DFT results

Crystal, Symmetry, System, Functional, Remark, Density of states within about 0.4 eV of the Fermi energy [states/eV per atom]
CaZn, Cmcm, -, v2-sregTM, -, 0.763
Ge₄La₂Pd₃Ti, P4̄m2, "neutral palladium vacancy (4-fold site), 30-atom cell", PBEsol, -, 0.542
Br₆MgSc₂, C2/m, "neutral scandium self-interstitial, 27-atom cell", rVV10, -, 0.539
Mg₃Ni₄Sc, P4/mmm, "neutral nickel vacancy (next to 8 Mg and 6 Ni), 32-atom cell", LDA, "doubtful: the average over energy may be far from the value at the Fermi level itself, and can even change the other way", 0.534